| Formula | Symmetry | System | Theory | Result |
|---|---|---|---|---|
| 4H-Ge | #194 | (101̄0) biaxial strain, ε = +3% | GFN1-xTB (tight binding) | energy difference ΔE with respect to the unstrained lattice 16.49 meV/atom; direction-averaged in-plane stress σ_ip (positive for tension) 3.459 GPa |
| CuPt-ordered InGaP2 | R3m | -3.6% biaxial strain in the (10-10) plane, other dimensions held | GFN1-xTB (tight binding) | energy difference ΔE with respect to the unstrained lattice 36.34 meV/atom; direction-averaged in-plane stress σ_ip (positive for tension) -7.246 GPa |
| Sc2TaBiN4 | P-6m2 | +3% uniaxial strain along [1-100], other dimensions held | PET-OMAD-S (machine-learned potential) | energy difference ΔE with respect to the unstrained lattice 12.68 meV/atom; uniaxial stress (tension positive) 10.71 GPa |
| ZnAl₂O₄ spinel | - | [001] axis strained by -2.4%, remaining dimensions unchanged | rigid-ion Morse (force field) | energy difference ΔE with respect to the unstrained lattice 5.043 meV/atom; uniaxial stress (tension positive) -7.307 GPa |
| CuAu-ordered InGaSb₂ | - | (001) biaxial strain, ε = -1% | PET-OMAD-S+D3(BJ) (machine-learned potential) | energy difference ΔE with respect to the unstrained lattice 1.278 meV/atom; direction-averaged in-plane stress σ_ip (positive for tension) -0.673 GPa |
| Al1 Co1 Ni1 | #156 | (101̄0) biaxial strain, ε = -2.25% | MACE-MPA-0 (machine-learned potential) | energy difference ΔE with respect to the unstrained lattice 11.07 meV/atom; direction-averaged in-plane stress σ_ip (positive for tension) -6.751 GPa |
| zinc-blende ZnS | #216 | (001) biaxial strain, ε_∥ = +3%, ε_⊥ = 0 | PET-OMat-S (machine-learned potential) | energy difference ΔE with respect to the unstrained lattice 16.26 meV/atom; direction-averaged in-plane stress σ_ip (positive for tension) 4.023 GPa |
| SnPt2Se6 | - | sheet, +1% biaxial strain in its plane | PET-MAD-S 1.6 (machine-learned potential) | energy difference ΔE with respect to the unstrained lattice 2.232 meV/atom; mean in-plane 2D stress (positive = tensile) 0.860 N/m |